Formula & Space group & Theory & Density of electronic states g(E) within roughly 0.2 eV on either side of the Fermi level [states/eV per atom] \\
\hline
SnMgSeTe & P-6m2, hexagonal & rev-vdW-DF2 & 0.579 \\
monoclinic Re2S3Se & Cm, monoclinic & rev-vdW-DF2 & 0.277 \\